the study of doping limits (r2SCAN, against HSE06's band edges) predicts that Li4Mg4Ge3Se12 (Pc, #7) has an EF − EV at the p-type doping limit of 1.20 eV, an upper limit of the Fermi level under n-type doping, measured down from the CBM of 1.08 eV and a doping limit (lesser of n-type and p-type) of 1.08 eV. the study of doping limits (r2SCAN, against HSE06's band edges) predicts that holmium copper oxide (HoCuO2) (R-3m, #166) has an EF − EV at the p-type doping limit of -0.02 eV and an upper limit of the Fermi level under n-type doping, measured down from the CBM of 1.61 eV.